| Crystal | Case | Method | Remark | out-of-plane electric field in the film (negative when opposite to the polarization) [MV/cm] |
|---|---|---|---|---|
| IrAl(110)/w-ZnO(0001)/IrAl(110) heterostructure under short-circuit boundary conditions | 8 cation planes thick, CsCl-type IrAl strained to fit the film, abrupt single-domain model | PBEsol on r2SCAN+rVV10 geometries | not checked against measurements; the electrode is strained by up to 6.5%; an electrode reconstructed; a band edge is near the Fermi level in r2SCAN+rVV10, so carriers may spill into the film | 1.7 |